DFT results

Compound & Symmetry & Functional & Remark & Excess enthalpy over a mechanical mixture of P3m1 BiSCl and P3m1 BiSI [meV/atom] \\
\hline
Bi$_{2}$S$_{2}$ICl & Pm & vdW-DF3-opt2 & doubtful: it includes the strain energy of another functional's geometry & 6.222 \\